metathesis reaction RhCl3 + AlH3 → RhHCl2 + AlH2Cl in the gas phase | ωB97M-V//ωB97X-D3(BJ) (remark: not checked against measurements; a ground state's spin is unsure) | reaction enthalpy at 298 K -186.2 kJ/mol | Gibbs energy of reaction at 100 °C and 1 bar -197.7 kJ/mol | Gibbs energy of reaction at 200 °C and 1 bar -200.9 kJ/mol | Gibbs energy of reaction at 300 °C and 1 bar -204.1 kJ/mol | Gibbs energy of reaction at 400 °C and 1 bar -207.4 kJ/mol
the reaction cyclo[CH(SiH2)CHCHCHCH]* → cyclo[CH(SiH)CHCHCHCH]* + H* on Si-terminated NbSi2(10-12) | r2SCAN+rVV10//rev-vdW-DF2 (remark: the same calculation in rev-vdW-DF2 missed its lab check) | activation barrier from the adsorbed reactant 0.77 eV
6-atom Ag cluster on TiN(111) terminated by a complete F layer at the positions of the next N layer, most stable flat-lying geometry | r2SCAN+rVV10 (remark: an idealized termination) | shortest Ag-Ag distance within the cluster 2.65 Å | shortest distance to a surface F atom 3.03 Å | net Bader charge on the cluster 0.19 e | net Hirshfeld spin moment on the cluster 0.0 μB | adhesion energy against the free cluster frozen in this shape (positive if bound) 0.99 eV
MoSi2 (space group I4/mmm), free-standing 0.45 nm thick (110) film, 2 atomic layers | PBEsol on rescaled r2SCAN geometries (remark: this method missed its lab check on elements' work functions) | work function 4.21 eV
baddeleyite (ZrO2), osmium-on-zirconium substitution, net spin moment: 2 μB for charge +2, 3 μB for charge +1 | DD-r2SCAN (remark: a lower electronic state was found; such values missed their lab check) | vertical emission energy if radiative (electron capture at charge +2) 2.60 eV | vertical photoionization energy (electron release from charge +1) 5.64 eV
c-Si, substitutional platinum, charge -1, spin 1/2, about C1 symmetry, nucleus: Si with 1 Pt at 2.32 Å and 3 Si at 2.34 to 2.40 Å, 2.32 Å from the atom with the most spin | r2SCAN on HSE06 geometries (remark: not the lowest state that a search found; the ground state is unsure; rough, as it's sensitive to the k-mesh; the isotropic part lacks core polarization) | isotropic ²⁹Si hyperfine coupling a -64.3 MHz | axial ²⁹Si hyperfine coupling b (A∥ = a + 2b) -12.0 MHz
an isolated pair of neutral Al and Si atoms, lowest electronic state found | scalar-relativistic r2SCAN | highest occupied orbital energy (0.125 Å apart) -1.81 eV | highest occupied orbital energy (0.15 Å apart) -3.92 eV | highest occupied orbital energy (0.2 Å apart) -4.61 eV | highest occupied orbital energy (0.25 Å apart) -5.25 eV | highest occupied orbital energy (0.3 Å apart) -5.79 eV | highest occupied orbital energy (0.35 Å apart) -5.16 eV
gaseous IrH(acac)(OH), acac: acetylacetonate | PW6B95-D3(BJ)//ωB97X-D3(BJ) | energy of the triplet relative to the singlet 28.3 kJ/mol